DFT results

When monoclinic Ga1 O3 Si1 [P21] is calculated with HSE06 hybrid DFT, the computed band gap is 3.8 eV.

When orthorhombic Cd2 S1 Se2 Zn1 [Cmc21] is calculated with r2SCAN meta-GGA, the computed band gap is 1.5 eV.